DFT results

With PET-OMat-S (machine-learned potential), we obtain for cubic AlMgCu$_6$ in Fm$\bar{3}$m, cubic (using the Pt$_6$MgAl cell parameters) (remark: without LO-TO splitting) a highest phonon wavenumber at q = 0 (without LO–TO splitting) of 238 cm^-1.